Calculations on the (011) surface plane of KU2P3O14 in Pbcn with DFT-r2SCAN yield a γ_surf of 0.67 J/m². Calculations on the (031) surface plane of Mg2Pd5Sn in Pbam with DFT-r2SCAN yield a γ_surf of 1.41 J/m². With DFT-r2SCAN, we obtain for the (110) surface of Zr3MoN6 in Cmc21 a γ_surf of 0.98 J/m². With r²SCAN+rVV10, we obtain for the (101) surface plane of AgHg2InTe4 in I-42m (remark: perhaps lowered by a distortion) a γ_surf of 0.33 J/m². Calculations on the (100) surface plane of CoPtAl in Cmcm with DFT-r2SCAN (remark: perhaps lowered by a distortion) yield a γ_surf of 1.83 J/m². Calculations on the (110) surface plane of CsMgNbO4 in F-43m with DFT-r2SCAN yield a γ_surf of 0.65 J/m². With r²SCAN+rVV10, we obtain for the (110) surface of ZrZn in Pm-3m a γ_surf of 2.08 J/m². Calculations on the (10-14) surface plane of Sc5OsZn4 in R-3m with DFT-r2SCAN yield a γ_surf of 1.51 J/m².